Formula & Space group & System & Theory & Remark & Result \\
\hline
bond-breaking step N$_2$H$_4$* → NH$_2$NH* + H* on fluorine-precovered iridium (111), 7.8 F nm⁻² & - & supercell area of 1.03 nm² & harmonic transition-state theory on RPBE//rev-vdW-DF2 & the barrier may be too high, as the path starts above the reactants' lowest state & log10 k$_{fwd}$ (s⁻¹) at 300 °C -0.1 \\
F⁻-induced Si–N bond scission in Si(NH$_2$)$_2$(OH)-NH$_2$ (a cluster representing silicon nitride) in water & - & 3 added explicit waters, c(etchant) = 1 mol/L, along the associative path & PBE0-D3(BJ)/SMD//B3LYP-D4 & this method missed its lab check; in ωB97M-V/SMD it lies below a neighboring minimum, so is no barrier from that side & Gibbs free energy of TS3 (H transfer) relative to the separated reactants at 25 °C 29.3 kJ/mol; relative Gibbs energy of TS4 (Si-N bond breaking, 25 °C, separated reactants set to zero) 30.6 kJ/mol \\
gas-phase oxygen transfer Rh(EtCp) + N2O → RhO(EtCp) + N2 & - & - & PBE0-D3(BJ)//ωB97X-D3(BJ) & the same calculation in ωB97M-V missed its lab check on activation energies; spin-contaminated; part of the path wasn't followed, so the barrier may be higher; a far lower saddle may exist & enthalpy of the singlet transition state relative to the separated reactants at 298 K -0.5 kJ/mol \\
bare Ru(0001) & - & Al atom (bonded to 3 Ru of the surface) of the adsorbed product of the step AlMe2* → AlMe* + Me* (earlier: AlMe3 monomer dissociates at its bond to Me), coverage 0.99 per nm² & PBEsol ΔSCF on r2SCAN+rVV10 geometries & its lab check passed, but had no case like this; one Me had left the Al atom beforehand, which the equation doesn't show; its calibration, in a metal, may not carry over; the product may have lower forms & BE(Al 2p3/2) relative to the Fermi edge with single-line experimental calibration 72.14 eV \\
Rh adatom at a close-packed Au(100) step & - & - & DFT (PBEsol) & the adatom is metastable, as it's lower once it enters or rearranges the surface; functionals disagree on its spin & step attachment energy at the ascending step edge, relative to the terrace (negative if bound to the step) -0.266 eV \\
MgO & Fm-3m & Pd on Mg's site, net spin 1 μB at charge +1 and 2 μB at charge 0 & DD-r2SCAN + one-dimensional multiphonon theory with HSE06 coupling & the carrier changes its orbital on the way; from an extrapolated curve; other routes probably dominate; such values missed their lab check badly, and real capture can be far faster & direct multiphonon-emission cross section for valence-band hole capture at 300 K, q = 0 7e-22 cm² \\
reconstructed F-terminated amorphous Al$_2$O$_3$ & - & one impact of a neutral 25 eV H atom, normal incidence, aimed 0.1 Å from the highest Al atom, on a line passing 0.84 Å from an F 1.3 Å above the top and 0.10 Å from an Al at the top, slab at 0 K & r2SCAN molecular dynamics & one trajectory, not a mean; a learned potential made the glass & final kinetic energy of the remaining atoms after 95 fs 1.73 eV; change in potential energy ΔU at the end of the trajectory, t = 95 fs 1.15 eV; dissipated energy E$_{diss}$ from damping that mimics the surrounding solid (end of run, 95 fs) 0.05 eV \\
amorphous multicomponent oxide with In, Ga and Zn cations in a mole ratio of 2:3:1 & - & O atom (neighbours Ga at 1.86 Å (which has 4 O), Ga at 2.06 Å (6 O), In at 2.20 Å (5 O), In at 2.23 Å (5 O)), pristine, quenched model 4, 1 eV broadening, energies calibrated against the measured ZnO peak & LAK with a full core hole on r2SCAN geometries & not checked against measurements; a learned potential made the glass & oxygen K-edge photoabsorption cross section at peak 1 of 3 1.27 Mb; σ$_{abs}$ at O K-edge peak 2 of 3 0.75 Mb; O K-edge XANES peak cross-section (peak 3 of 3) 0.33 Mb \\
hydroxylated monoclinic HfO2(-111), with 2.3 terminal OH and 2.3 bridging OH per nm² & - & recoil ejection of Hf from the surface, kick along the outward normal to the Hf atom, which has 6 Hf-O bonds to the surface and lies 2.28 Å below the highest atom, 1.31 nm² cell at 0 K, one trajectory after a recoil of 22.24 eV & r2SCAN molecular dynamics & may be off, as the trajectory didn't conserve energy well & potential energy gained by the system at time 109.3 fs 13.18 eV; potential energy gained by the system at time 136.3 fs 14.31 eV; potential energy gained by the system at time 167.8 fs 15.44 eV; potential energy gained by the system at time 200.17 fs 15.66 eV; potential energy gained by the system at time 234.15 fs 15.91 eV; potential energy gained by the system at time 273.15 fs 15.88 eV \\
ordered GeSe$_{0.25}$S$_{0.75}$ & P$\bar{1}$ & Al substituting for Ge, ordered-alloy cell, site 2i, S coordination number 3, mean interatomic distance to these S atoms 2.44 Å & r2SCAN+rVV10 with HSE06 band edges & this method missed its lab check & maximum stable charge state, q$_{max}$ 1 e; lower limit of the stable charge states -1 e \\
4H-silicon carbide & - & Ge substituting for Si complexed with vanadium substituting for Si, 4H polytype, charge 0, spin 1/2, on the hexagonal site of Si and the quasi-cubic site of Si, about Cs symmetry, nucleus: C with 2 Si at 1.86 Å, 1 Ge at 1.96 Å and 1 V at 1.98 Å, 1.98 Å from the atom with the most spin & r2SCAN on HSE06 geometries & - & Voronoi atomic spin population ρ -0.008 electrons \\
wurtzite AlN & P63mc & Y on Al's site next to Zr on Al's site, charge 0, spin 1/2, about Cs symmetry, nucleus: N with 3 Al at 1.88 to 1.90 Å, 1 Zr at 2.15 Å and 1 Y at 2.93 Å, 2.15 Å from the atom with the most spin & HSE06 hybrid DFT & - & ¹⁴N principal hyperfine coupling constant (smallest in magnitude) 3.14 MHz; ¹⁴N HFC principal value A$_{ii}$ (second largest in magnitude) -3.51 MHz; largest-magnitude principal component of the nitrogen-14 hyperfine interaction -3.91 MHz; core-polarization correction to the ¹⁴N Fermi-contact hyperfine coupling -1.15 MHz \\
insertion RuF5(g) + SiCl2(g) → Ru(SiCl2F)F4(g) & - & - & ωB97X-D3(BJ) & a species has a lower, rearranged form & Hirshfeld charge at the Ru center of the product 0.75 e; Hirshfeld charge at the Si center of the product 0.38 e \\
adsorbate-free bixbyite In$_2$O$_3$(111) & - & etch step Cl2(g) → Cl (on 1 In and 1 O) + Cl (on 2 In), with the surface's In-O parted (Cl2 breaking its Cl-Cl bond), cell area 1.78 nm² & r2SCAN+rVV10 & so low a frequency is only rough & lower bound on the wavenumber of the unstable (imaginary) mode at the TS 83 1/cm \\
bare Ag(111) surface & - & ordered monolayer of the carboxylic acid C12H24O3 (R-COOH → RCOO* + ½ H2, R = 11-hydroxyundecyl), coverage 3.97 molecules nm⁻², 2 per surface cell & optB88-vdW on rev-vdW-DF2 geometries & this kind of calculation missed its lab check; such changes were mostly too negative; noisy by about 0.05 eV & work function difference (coated minus uncoated) -0.47 eV \\
Al$_2$Sc & Fd$\bar{3}$m & unsupported 1.09-nm-thick nanosheet with (111) faces, made, 9 atomic planes, both surfaces ending in Al 1.64 Å above the adjacent Sc plane as cut & PBEsol on rescaled r2SCAN geometries & this method missed its lab check on elements' work functions & workfunction ϕ 4.35 eV \\
α-cristobalite SiO$_2$(101) surface with 4.9 single silanol groups per nm² & - & band of the Si-O stretch of OH bonded to Si (the lower in wavenumber of 2 such; one mode per cell) at the reacting site after the step Zn-O-H* + Hf(NMe2)4 → Zn-O-Hf(NMe2)3* + HNMe2 (earlier: ZnMe2 binds at O-H and loses Me as CH4, then H2O replaces the grafted group's Me with OH, releasing CH4), 1.6 nm² surface cell & rev-vdW-DF2 & not checked against measurements; the product may have lower forms & infrared intensity per cell for polarization perpendicular to the surface 49 km/mol \\
free-standing Hf$_{0.5}$Zr$_{0.5}$O$_2$ slab (parent phase: monoclinic P21/c, orientation: ($\bar{1}$11), cation layers: 6) & - & alternating Hf/Zr cation planes, unpassivated, 2 Lu_Hf + 1 V_O per 44 Å² surface cell, dopants in the subsurface (second) cation layer & LDA on r2SCAN+rVV10 geometries & not checked against measurements; includes a move of the O vacancy to the surface & Lu solution energy with bixbyite Lu$_2$O$_3$ as source and monoclinic HfO$_2$ as sink 0.091 eV per Lu; doping-induced shift of the dopant-side vacuum level relative to the far-side vacuum level -0.69 eV \\
a-La$_2$Hf$_2$O$_7$ & - & reaction Hf-O + H2O → Hf-OH + H-O of one molecule with one Hf-O bond, at one typical bond & rev-vdW-DF2 on r2SCAN+rVV10 geometries & the same calculation in r2SCAN+rVV10 missed its lab check on reaction energies; a learned potential made the glass; the search is unsure in glasses with a metal; many such bonds gave no path; the energy may include a settling of the glass & reaction energy ΔE referenced to the isolated molecule and the bare glass, negative if favorable -0.28 eV \\
amorphous indium zinc oxide with an atomic In:Zn ratio of 1:1 & - & O atom (bonded to 2 In and 1 Zn at 1.99 to 2.14 Å), undefected host, quenched structure no. 5 & r2SCAN meta-GGA & such values missed their lab check; a learned potential made the glass & C_Q(¹⁷O) 5.04 MHz; asymmetry parameter of the nuclear quadrupole interaction 0.37 \\
NbN & P-6m2 & dissolved Ir, rich limits set by the pure elements or spontaneous vacancies, ignoring other compounds & r2SCAN meta-GGA & not checked against measurements & activation energy for interstitial diffusion at equilibrium under Nb-rich conditions, referenced to the most stable site 8.50 eV; activation energy for interstitial diffusion at equilibrium under N-rich conditions, referenced to the most stable site 11.16 eV \\
HfO$_2$ (monoclinic, (010) orientation) between TiN(001) electrode layers & - & Hf atom (bonded to 6 O at 2.04 to 2.37 Å and 1 N at 2.63 Å; 2.3 Å from the defect's centre; 2.7 Å into the monoclinic HfO2(010) from the electrode's outer plane) at an O vacancy (2.2 Å into the monoclinic HfO2(010) from the electrode's outer plane) in a stack & r2SCAN ΔSCF & atoms' shifts narrowly missed their lab check; one small model of the interface; the stack has a lower, rebuilt form; a final state screened by an electron from the metal, up to 1 eV under the poorly screened one; the oxide's binding energies are probably too high & Hf 4f chemical shift with respect to HfF$_4$ vapour (solid's binding energy from the Fermi level, vapour's from the vacuum level) -8.23 eV \\
dissociation of adsorbed HCl into adsorbed Cl and H on Al-terminated Ni$_2$Al$_3$(10$\bar{1}$1) & - & - & rev-vdW-DF2 & this method missed its lab check & energy barrier for the surface reaction from the adsorbed initial state 0.01 eV; transition-state energy referenced to the vapor-phase reactant -0.27 eV \\
reaction AlCl3* → AlCl2* + Cl* on Al-terminated θ-CuAl2(001) precovered with 2.2 acac per nm² & - & 1.83 nm² cell, acac: acetylacetonate & harmonic transition-state theory on r2SCAN+rVV10//rev-vdW-DF2 & the same calculation in rev-vdW-DF2 missed its lab check on clean surfaces' barriers; the surface itself rearranges; the layer rearranges into a lower form than its reference; the saddle has no imaginary mode on a rigid slab; counts from the reactant's rearranged layer; the top may be too high, as its layer is in a higher form than the reactant's; may be too fast, as any rise to the separated fragments isn't counted & log10 k$_{fwd}$ (s⁻¹) at 200 °C 8.5; log10 k$_{fwd}$ (s⁻¹) at 300 °C 9.1; log10 k$_{fwd}$ (s⁻¹) at 400 °C 9.6 \\
an extra Ni atom in amorphous TiSi2O6 & - & mean over cells' lowest sites & HSE06 on r2SCAN geometries & not checked against measurements; a learned potential made the glass & double donor level (+/2+) above E$_v$ 2.84 eV \\
Hf$_{0.5}$Zr$_{0.5}$O$_2$ (polar orthorhombic, No. 29) doped with Y on 3.12% of cation sites and F on 1.56% of anion sites & - & stress-free boundary conditions, one quasirandom Zr$_{16}$Hf$_{15}$YO$_{63}$F simulation cell, whole-cell polarization switching that swaps polar and spacer layers & r2SCAN meta-GGA & not checked against measurements & energy difference between the reversed and initial states at fixed dopant positions 15.4 meV per formula unit; spontaneous polarization P$_s$ (half the switched charge along c) 50.4 μC/cm2 \\
the reaction Mo((CH3)3CN)2(N(CH3)2)2* → Mo((CH3)3CN)2(CH3NCH2)(N(CH3)2)* + H* on Mo(110) precovered with 4.6 CO per nm² & - & 1.75 nm² cell & optB88-vdW//rev-vdW-DF2 & the same calculation in rev-vdW-DF2 missed its lab check on clean surfaces' barriers & energy barrier for the surface reaction from the adsorbed initial state 0.51 eV; transition-state destabilization relative to the clean surface, both energies referenced to the gas (positive = less stable) -0.30 eV \\
attack of HF$_2$⁻, accompanied by NH$_4$⁺, that cleaves the Si–Ge bond of Si(OH)$_3$-GeH$_3$ (a molecular model of SiGe) in water & - & associative route in 1 M pre-associated etchant with 3 extra explicit solvent waters & ωB97M-V/SMD//B3LYP-D4 & this method missed its lab check & G(reactant complex) − G(separated reactants) at 25 °C 10.1 kJ/mol; ΔG$_{TS1}$ relative to the sum of the isolated reactants (Si–F bond making, T = 25 °C) 41.5 kJ/mol; free-energy difference at 25 °C (first intermediate, an adduct, minus separated reactants) 33.5 kJ/mol; ΔG of TS2 vs. separated reactants (Si–Ge cleavage, 25 °C) 39.5 kJ/mol; Gibbs free energy change at 25 °C from the separated reactants to the second intermediate, with the bond broken and a new group bonded to the central atom 20.3 kJ/mol; G$_{rel}$ of the 3rd TS (2 H transfers, T = 25 °C, separated reactants as reference) 31.8 kJ/mol \\
WSi$_2$ (tungsten disilicide) & I4/mmm & He diffusing interstitially, transport along [001], the axis of lowest mobility & RPBE + harmonic transition-state theory on rescaled r2SCAN geometries and vibrations & not checked against measurements; most of the impurity would be trapped at vacancies, so a measured diffusivity would be lower & base-10 logarithm of the diffusivity D (m²/s) at 100 °C -24.1; base-10 logarithm of the diffusivity D (m²/s) at 400 °C -15.7; base-10 logarithm of the diffusivity D (m²/s) at 800 °C -11.8; Arrhenius activation energy E$_a$ of diffusion at 400 °C 1.40 eV; log10 D$_0$ (D$_0$ in m²/s, T = 400 °C) -5.3 \\
monoclinic zirconia & - & Si substituting for Zr complexed with Ti substituting for Zr, charge +1, spin 1/2, about C1 symmetry, nucleus: Zr with 7 O at 2.04 to 2.28 Å, 2.18 Å from the atom with the most spin & PBEsol on HSE06 geometries & a lower, rearranged state exists; the isotropic part lacks core polarization & anisotropic component (A∥ − A$_{iso}$)/2 of the ⁹¹Zr hyperfine tensor -1.00 MHz \\
reaction Rh(Me-amd)(CO)2* → Rh(Me-amd)(CO)* + CO* on Rh(111) precovered with 5.1 C2H5 per nm² & - & 1.57 nm² cell, Me-amd: N,N'-dimethylacetamidinate & harmonic transition-state theory on rev-vdW-DF2 & this method missed its lab check on clean surfaces' barriers; any barrier to entering the layer is left out; may be too fast, as any rise to the separated fragments isn't counted & log₁₀ of the reaction probability per gas-surface collision at 300 °C, without blocking by the layer 0.0 \\
InP (indium phosphide) & F$\bar{4}$3m & Mn_In substitutional defect in the In core of a 60° full dislocation, Burgers vector 1/2⟨110⟩, line along ⟨110⟩, glide plane (111), core structure: glide set, with a 5/7 ring and a single period, one defect per 16.7 Å of line & HSE06 on r2SCAN geometries & the same calculation in r2SCAN missed its lab check in Si & E$_b$ to the dislocation (q = 0, E$_b$ > 0 attractive) 0.51 eV \\